Simulation summary

| Compound | Space group | System | Theory | E_f [eV/atom] |
|---|---|---|---|---|
| cubic CoRh2Se4 | Fd-3m, No. 227 | - | r2SCAN | -0.48 |
| orthorhombic Sr2LaCo3O8 | Pbcm, No. 57 | - | r2SCAN+U | -2.25 |
| orthorhombic CuMnSBr | Pmn2_1, No. 31 | - | r2SCAN+U+rVV10 | -0.72 |
| orthorhombic Cu2ZrGeO6 | Ibca, No. 73 | - | r2SCAN | -1.85 |
| triclinic Cu2Fe2WS5 | P-1, No. 2 | - | r2SCAN+rVV10 | -0.53 |
| orthorhombic K3TmSb2 | Ibam, No. 72 | - | r2SCAN | -0.82 |
| orthorhombic YNiO3 perovskite | - | - | r2SCAN | -2.52 |
| Cu2CoGeS4 | I-42m | - | r2SCAN | -0.46 |
| half-Heusler LiMgBi | F-43m | - | r2SCAN | -0.36 |
| SiB2 | C222 | no spin | r2SCAN | 0.07 |
| trigonal FePdTeO6 | P312, No. 149 | - | r2SCAN+U | -1.08 |
| monoclinic CaBi2ZrS6 | C2, No. 5 | - | r2SCAN | -1.22 |
| monoclinic CoSbO3 | P2_1/c, No. 14 | - | r2SCAN+U+rVV10 | -1.46 |
| Ru2VO5 | P1 | - | r2SCAN+U | -1.57 |
| monoclinic RuVO5 | P2_1/c, No. 14 | - | r2SCAN+rVV10 | -1.75 |
| orthorhombic BaCoN | Pnma, No. 62 | - | r2SCAN | -0.53 |
| Cs2AgNbSe4 | Fddd | - | HSEsol | -1.07 |
| monoclinic AuSbO2 | P2_1/c, No. 14 | - | r2SCAN+rVV10 | -1.09 |
| BaGa2GeTe5 | Pc | - | r2SCAN | -0.57 |
| tetragonal Nd13Co18H24 | P4/mmm, No. 123 | - | r2SCAN | -0.44 |
| triclinic K3Si3N5 | P-1, No. 2 | - | HSE06 | -0.69 |
| orthorhombic SrAuSnF7 | Ima2, No. 46 | - | r2SCAN+rVV10 | -2.81 |
| trigonal CaMgMo2N4 | P-3m1, No. 164 | - | r2SCAN | -1.06 |
| orthorhombic Mo3CoP4 | Pnnm, No. 58 | - | r2SCAN+rVV10 | -0.56 |
| tetragonal Ti3MoAl2 | P4/mmm, No. 123 | - | r2SCAN | -0.37 |
| NbCuSiSb | Cmcm | - | r2SCAN+rVV10 | -0.33 |
| tetragonal W2RhZn | P4/nmm, No. 129 | - | r2SCAN | -0.07 |
| NiAl2O3(O2) | P21/c | - | r2SCAN+U | -2.40 |
| triclinic FeSi3P5 | P1, No. 1 | - | r2SCAN+rVV10 | -0.23 |
| MgVCrCuZnSn | Cm | - | r2SCAN | -0.03 |
| tetragonal Mn2HSBr | I4mm, No. 107 | - | r2SCAN+rVV10 | -0.66 |
| monoclinic GaBN2 | P2_1, No. 4 | - | r2SCAN | -0.95 |